Calculated properties

Task: estimate the DFT-PBEsol result for hexagonal CsVCl3 (cesium trichlorovanadate(II)) (P63/mmc, #194).
Answer: formation energy -1.60 eV/atom